Computed values

compound	system	theory	remark	isotropic hyperfine coupling constant of ¹⁷⁷Hf [MHz]	¹⁷⁷Hf anisotropic hyperfine parameter b (A∥ = a + 2b) [MHz]
ferroelectric orthorhombic hafnium oxide	N-on-O substitution adjacent to a C-on-O substitution, charge 0, spin 1/2, on the O site with 4 Hf at a mean 2.18 Å and the O site with 4 Hf at a mean 2.18 Å, about C1 symmetry, nucleus: Hf with 6 O at 2.07 to 2.22 Å and 1 C at 2.37 Å, 2.37 Å from the atom with the most spin	HSE06	the electron may be partly the host's own; the isotropic part lacks core polarization	71.8	5.94